HSE06 ΔSCF on r2SCAN+rVV10 geometries run on hydroxyl-covered monoclinic HfO2(-111) with OH densities of 2.3 nm⁻² (terminal) and 2.3 nm⁻² (bridging), C atom (in C5H12CuSi; bonded to H, C, Si and Cu) of the adsorbed product of the step O-H* + Cu(hfac)(vtms) → O-Cu(vtms)* + Hhfac (vtms = vinyltrimethylsilane), coverage = 0.76/nm2 (remark: its lab check passed, but had no case like this; the product may have lower forms; less sure, as electrons probably drifted into a level that the hole pulls down) finished: C 1s binding energy (referenced to the vacuum level of the adsorbate-free surface, calibrated to one measured line) = 289.50 eV
HSE06 run on quartz (SiO2) (P3221, no. 154), arsenic–carbon complex (As_Si–C_O), spin magnetic moments of 1 and 0 μB in charge states 0 and -1, respectively (remark: it has rearranged away from the named sites; such energies were too low in their lab check) finished: vertical emission energy for radiative capture of an electron by the defect in charge state 0 = 1.34 eV, vertical optical ionization energy, electron to the conduction band, initial charge state -1 = 3.78 eV, vertical emission energy for radiative hole capture at charge state -1 = 4.04 eV, vertical valence-band-to-defect transition energy, initial charge 0 = 6.49 eV